Calculated properties

Crystal & Symmetry & System & Method & Result \\
\hline
(102)-oriented AcCu2Si2 surface & I4/mmm & - & DFT (r2SCAN) & surface energy σ 1.23 J m-2 \\
high-pressure clinoenstatite (MgSiO3) & C2/c & (22-1) facet & DFT (r2SCAN) & surface energy σ 1.35 J m-2 \\
Ta4GaPb2 & I4/mmm & - & DFT (r2SCAN) & calculated band gap Eg 0.00 eV \\
AgCu2O4 & P21/c & - & DFT (r2SCAN) & magnetization M 0.11 μB per atom \\
Co4IrPd4 & Cmcm & - & DFT (r2SCAN) & G 69 GPa; E 187 GPa \\
FeIn2CrO6 & R3 & - & hybrid DFT (HSE06) & average volume per atom 11.2 Å3/atom \\
Ni3Ge2 & Pmma & C_i center & DFT (PBEsol) & binding energy Eb of one inserted C atom -2.48 eV; change in cell volume induced by one extra carbon atom 9.9 Å^3; C-induced change in net cell magnetic moment (one atom added) 0.00 μ_B \\
Mg2Pd6B & Fm-3m & - & DFT (r2SCAN) & E_f -0.60 eV per atom \\
KSc2Sb2 & I4/mmm & - & r2SCAN+rVV10 & E_f -0.81 eV per atom \\
(100)-oriented B5AsP4 surface & I-4m2 & - & r2SCAN+rVV10 & surface energy σ 2.18 J m-2 \\
In8Bi & P-31m & - & r2SCAN+rVV10 & magnetization M 0.00 μB per atom \\
Rb12Zn17GeS24 & C2 & Li_Zn center & the study of a defect (r2SCAN, against HSE06's band edges, with one trapped carrier's self-interaction removed) & dopant formation energy ΔEf at EF = E_VBM + Eg/2 -0.24 eV \\